First-principles data

Ta on Si's site in 4H-SiC in P63mc (4H polytype, quasi-cubic (k) Si site, charge +1) was studied in r2SCAN + T-matrix (remark: not checked against measurements; the defect's scattering is probably a little low; a weak resonance can come from the cell's size), where its resonant phonon-scattering frequency equals 3.5 THz.
Within PBEsol (partly with r2SCAN force constants) + T-matrix, a substitutional O impurity in C in Fd$\bar{3}$m, cubic (charge state -2) (remark: not checked against measurements; from a small supercell, whose images affect the defect strongly) is found to have a resonant phonon-scattering frequency of 7.7 THz.
A Sb substitutional on Ga in cubic GaAs (charge state +1, 1 unpaired electron) was studied in PBEsol (partly with r2SCAN force constants) + T-matrix (remark: not checked against measurements; the defect's scattering is probably a little low; a weak resonance can come from the cell's size; leaves out scattering by the defect's spin or reorientation; from a small supercell, whose images affect the defect strongly), where its resonant phonon-scattering frequency equals 1.4 THz.
The aluminum monovacancy (V_Al) in 2H-AlN (charge state -3) was studied in r2SCAN + T-matrix (remark: not checked against measurements; the defect's scattering is probably a little low; a weak resonance can come from the cell's size; a lower structure may have been missed; this charge state may not be the stable one), where its resonant phonon-scattering frequency equals 4.0 THz.
Within r2SCAN + T-matrix, a substitutional Ti impurity in diamond cubic Si in Fd$\bar{3}$m, cubic (neutral charge state) (remark: not checked against measurements) is found to have a resonant phonon-scattering frequency of 2.9 THz.
Within PBEsol (partly with r2SCAN force constants) + T-matrix, As on B's site in BN in F-43m (neutral) (remark: not checked against measurements; from a small supercell, whose images affect the defect strongly) is found to have a resonant phonon-scattering frequency of 6.9 THz.